Calculated properties

[r²SCAN] RbTl2RuF8 (P2/m): magnitude of m_s(Ru) with SOC = 1.56 Bohr magnetons